Calculated properties

ordered Hg0.25Zn0.75S0.25Te0.75 [R3m, #160], +0.75% (0001) biaxial strain by MS-B86bl → strain energy 0.092 meV/atom, mean in-plane normal stress in the tension-positive convention 0.557 GPa
Hg2ZnSb2 [P3m1], -0.5% biaxial strain in the (0001) plane by PET-OMAD-S (machine-learned potential) → strain energy 0.245 meV/atom, mean in-plane normal stress in the tension-positive convention -0.313 GPa
Pb2CdSnTe4 [Cccm, #66], [100] axis strained uniaxially by +0.8% by PET-OMat-S (machine-learned potential) → strain energy 0.263 meV/atom, stress along the uniaxial loading direction (positive for tension) 0.316 GPa
Cr8Ir [I4/mmm, #139], +3% [001] uniaxial strain, lateral dimensions fixed by r²SCAN (remark: doubtful) → strain energy 16.36 meV/atom